{"compound": "ScAgGa", "space_group": "P-6m2", "method": "mBEEF", "calculated bandgap [eV]": 0.00}